Computed values

orthorhombic TaNbGa (Fmm2); N12; electronic density of states near the Fermi level (within about 0.4 eV) 0.849 states/eV per atom; alloy formation enthalpy from the I4/mmm parent compounds Nb2Ga and Ta2Ga 1.014 meV atom⁻¹